- RhHg2 [P4/mmm], neutral Rh vacancy, 24-atom cell, Rh-rich: PET-OMat-S (machine-learned potential) defect formation energy 0.6 eV
- Pt₁₄VTa [P4/mmm, #123], neutral Pt vacancy (Vac_Pt) (site 1 of 5), 32-atom cell, from the pure elements: SG4 defect formation energy 1.2 eV
- ordered In₀.₄Al₀.₆P₀.₄As₀.₆ [C2, #5], neutral antisite As on the Al sublattice (As_Al) (site 2 of 2), 30-atom cell, from the pure elements: GAM (remark: doubtful: it includes the strain energy of another functional's geometry) defect formation energy 1.3 eV
- GeSiCSn [I2₁2₁2₁, #24], neutral antisite Ge on the Sn sublattice (Ge_Sn), 32-atom cell, from the pure elements: PBEsol defect formation energy -0.3 eV